First-principles data

Compound	Space group	System	Theory	Remark	Result
polar orthorhombic (Pca21) Hf0.5Zr0.5O2	-	(001) film at 0% biaxial strain, one quasi-random Hf16Zr16O64 cell, uniform polarization reversal with oxygen crossing the cation planes, through Pbcm	PBEsol	the same calculation in r2SCAN+rVV10 missed its lab check; real films switch at far lower fields	intrinsic coercive field from the path's steepest slope (forward) 16.4 MV/cm; intrinsic coercive field from the path's steepest slope (backward) 16.4 MV/cm
hydroxylated monoclinic HfO2(001), with 7.6 bridging OH per nm²	-	reaction O-H* + O-MoO2Cl* → (O)2MoO2* + HCl (later ligand exchange; following O-H* + MoO2Cl2 → O-MoO2Cl* + HCl; the grafted Mo is bonded to two O and one OH of the surface), 1.06 nm² cell	HSE06-D3(BJ)//r2SCAN+rVV10	r2SCAN+rVV10 missed its lab check on barriers; a lower path may exist; the products lie above the transition state; the saddle covers only part of the step	activation barrier 0.55 eV; overall barrier (largest rise from any state to a later one, desorption included) 1.73 eV
isolated neutral K–Sb atom pair	-	lowest electronic state found, head-on collision, by centre-of-mass energy	scalar-relativistic LDA	not checked against measurements	distance of closest approach (at 1000 eV) 0.600 Å; distance of closest approach (at 3000 eV) 0.4064 Å
Al2 Y1	Fd-3m	Al lattice sites left vacant at random, 5.9 per 100 lattice sites, or 9% of the Al sites, atoms at rest, averaged over directions	LDA + Kubo-Greenwood on PBEsol geometries	not checked against measurements	residual resistivity 106 μΩ cm; residual resistivity per defect concentration 18 μΩ cm per % of sites
gas-phase reaction PdMe2(cod) → PdMe(cod) + Me	-	cod: 1,5-cyclooctadiene	a collision-limit estimate on r2SCAN-D4//PBE0-D3(BJ)	not checked against measurements	log10 of an upper bound on the high-pressure rate constant in s⁻¹ (200 °C) -5.9; log10 of an upper bound on the high-pressure rate constant in s⁻¹ (300 °C) -1.5; log10 of an upper bound on the high-pressure rate constant in s⁻¹ (400 °C) 1.5
gas-phase DEA reaction Si<sub>2</sub>H<sub>5</sub>Cl + e⁻ → SiH<sub>2</sub>ClSiH<sub>2</sub> + H⁻	-	parent molecule: chlorodisilane	r2SCAN-D4//ωB97X-D3(BJ)	not checked against measurements	thermochemical threshold energy at 0 K 2.89 eV
Si(100)-(2×1), with one H on each dimer atom	-	etch step (*Si)2SiF2 + F(g) → (*Si)SiF3 + *Si• (F• breaking the Si-Si back bond; once the site has reacted with 1 HF), 1.18 nm² cell	HSE06-D3(BJ)//r2SCAN+rVV10 with a CCSD(T) cluster correction	not checked against measurements; the path was followed in a higher electronic state	reaction energy (from the separated reactants to the product) -3.93 eV
interstitial H in amorphous In-Ga-Zn oxide (In:Ga:Zn = 1:2:1)	-	171-atom sample no. 8, Fermi level at the conduction band minimum, against ½H2	r2SCAN	a learned potential made the glass; the activation energy is too high, to judge by measurements	lowest formation energy plus long-range migration barrier (charge +1) 0.45 eV